{"compound": "wurtzite AlN", "space_group": "P63mc", "system": "Sb on N's site, charge +2, spin 1, about Cs symmetry, nucleus: N with 4 Al at 1.87 to 1.91 Å, 2.99 Å from the atom with the most spin, mean of 2 alike", "method": "DFT-HSE06", "p-projected spin magnetization within the atom's PAW sphere [electrons]": 0.080}
{"compound": "α-alumina", "space_group": "R-3c", "system": "C_O–Y_Al center, charge +1, spin 1/2, about C1 symmetry, nucleus: O with 3 Al at 1.83 to 2.12 Å and 1 Y at 2.22 Å, 2.57 Å from the atom with the most spin", "method": "DFT-HSE06", "remark": "a lower, rearranged state exists", "p-projected spin magnetization within the atom's PAW sphere [electrons]": 0.032}
{"compound": "HfZrO4", "space_group": "Pc", "system": "Al on Hf's site next to C on O's site, polar orthorhombic phase, Hf and Zr in alternate (001) planes, charge 0, spin 1/2, on the O site with 2 Hf and 1 Zr at a mean 2.11 Å, about C1 symmetry, nucleus: O with 1 Hf at 2.03 Å and 2 Zr at 2.04 to 2.13 Å, 3.06 Å from the atom with the most spin", "method": "DFT-HSE06", "p-projected spin magnetization within the atom's PAW sphere [electrons]": 0.008}
{"compound": "monoclinic gallium oxide", "system": "F_O–Li_Ga center, charge +2, spin 3/2, on the Ga site with 4 O at a mean 1.84 Å and the O site with 4 Ga at a mean 2.01 Å, about Cs symmetry, nucleus: O with 3 Ga at 1.86 to 1.97 Å, 4.91 Å from the atom with the most spin, mean of 2 alike", "method": "DFT-HSE06", "remark": "the ground state is unsure", "p-projected spin magnetization within the atom's PAW sphere [electrons]": 0.121}
{"compound": "HfO2", "space_group": "Pca21", "system": "Sr on Hf's site next to interstitial H, charge 0, spin 1/2, about C1 symmetry, nucleus: O with 1 O at 2.06 Å, 2 Hf at 2.08 to 2.09 Å and 1 Sr at 2.32 Å, with the most spin", "method": "DFT-HSE06", "remark": "this charge is never the stable one; the electron may be partly the host's own", "p-projected spin magnetization within the atom's PAW sphere [electrons]": 0.510}
{"compound": "quartz (silica)", "space_group": "P3221", "system": "C_Si–Na_i center, charge 0, spin 1/2, about C1 symmetry, nucleus: O with 1 C at 1.32 Å and 1 Si at 1.61 Å, 1.32 Å from the atom with the most spin", "method": "DFT-HSE06", "p-projected spin magnetization within the atom's PAW sphere [electrons]": 0.056}
{"compound": "wurtzite GaN", "space_group": "P63mc", "system": "Sc on Ga's site next to interstitial N, charge 0, spin 1/2, about C1 symmetry, nucleus: N with 1 N at 1.34 Å, 2 Ga at 1.92 to 1.95 Å and 1 Sc at 2.16 Å, part of the defect, 1.34 Å from the atom with the most spin", "method": "DFT-HSE06", "p-projected spin magnetization within the atom's PAW sphere [electrons]": 0.146}
{"compound": "sinoite (disilicon dinitride oxide)", "system": "Ni_Si, charge -1, spin 3/2, about C1 symmetry, nucleus: N with 2 Si at 1.68 Å and 1 Ni at 1.87 Å, 1.87 Å from the atom with the most spin", "method": "DFT-HSE06", "p-projected spin magnetization within the atom's PAW sphere [electrons]": 0.127}
{"compound": "monoclinic ZrO2", "space_group": "P21/c", "system": "Y on Zr's site next to interstitial H, charge +1, spin 1/2, about C1 symmetry, nucleus: O with 2 Zr at 2.08 to 2.13 Å, 1 O at 2.31 Å and 1 Y at 2.47 Å, with the most spin", "method": "DFT-HSE06", "remark": "a lower, rearranged state exists", "p-projected spin magnetization within the atom's PAW sphere [electrons]": 0.445}
{"compound": "hexagonal lanthanum oxide", "space_group": "P-3m1", "system": "Fe_La, charge +1, spin 3, about Cs symmetry, nucleus: O with 1 Fe at 1.91 Å and 3 La at 2.50 to 2.62 Å, 1.91 Å from the atom with the most spin", "method": "DFT-HSE06", "p-projected spin magnetization within the atom's PAW sphere [electrons]": 0.144}
{"compound": "α-quartz germanium dioxide", "system": "F_O–Y_Ge center, charge +1, spin 1/2, about C1 symmetry, nucleus: O with 1 Ge at 1.80 Å and 1 Y at 2.63 Å, with the most spin", "method": "DFT-HSE06", "p-projected spin magnetization within the atom's PAW sphere [electrons]": 0.736}
{"compound": "cubic yttrium oxide", "system": "Ge_Y, charge 0, spin 1/2, on the Y site with 6 O at a mean 2.28 Å, about C3 symmetry, nucleus: O with 1 Ge at 1.89 Å and 3 Y at 2.35 to 2.46 Å, 1.89 Å from the atom with the most spin, mean of 3 alike", "method": "DFT-HSE06", "remark": "this charge is never the stable one", "p-projected spin magnetization within the atom's PAW sphere [electrons]": 0.066}
{"compound": "rutile titanium dioxide", "system": "Pd_Ti, charge -1, spin 1/2, about D2h symmetry, nucleus: O with 2 Ti at 1.88 to 1.97 Å and 1 Pd at 2.02 Å, 2.02 Å from the atom with the most spin, mean of 4 alike", "method": "DFT-HSE06", "p-projected spin magnetization within the atom's PAW sphere [electrons]": 0.005}
{"compound": "BN (boron nitride)", "space_group": "F-43m", "system": "Co_B, charge +1, spin 1/2, about Cs symmetry, nucleus: N with 3 B at 1.52 to 1.57 Å and 1 Co at 1.74 Å, 1.74 Å from the atom with the most spin", "method": "DFT-HSE06", "p-projected spin magnetization within the atom's PAW sphere [electrons]": 0.060}
{"compound": "InGaZnO4 (IGZO)", "space_group": "P2/m", "system": "Li_Zn–F_i center, Ga and Zn ordered in rows, charge +1, spin 3/2, about C1 symmetry, nucleus: O with 2 Ga at 1.85 to 2.10 Å, 3.9 Å from the atom with the most spin", "method": "DFT-HSE06", "p-projected spin magnetization within the atom's PAW sphere [electrons]": 0.519}
{"compound": "rutile tin dioxide", "system": "Al_Sn–Ta_Sn center, charge +1, spin 1/2, about Cs symmetry, nucleus: O with 1 Al at 1.93 Å and 2 Sn at 2.10 Å, 2.7 Å from the atom with the most spin, mean of 2 alike", "method": "DFT-HSE06", "p-projected spin magnetization within the atom's PAW sphere [electrons]": 0.040}